Simulation summary

r²SCAN gives a single F-for-O substitution in an amorphous InGaZnO4 model obtained by cooling at 3 K ps⁻¹ (charge -1, as a fluoride ion, with two electrons trapped near it, with F bonded to Zn at 1.91 Å, Zn at 2.15 Å, In at 2.45 Å) (remark: a learned potential made the glass) a highest harmonic vibrational frequency of the defect atoms (host fixed) of 412 cm^-1 and a QTAIM charge of that F atom of -0.79 e.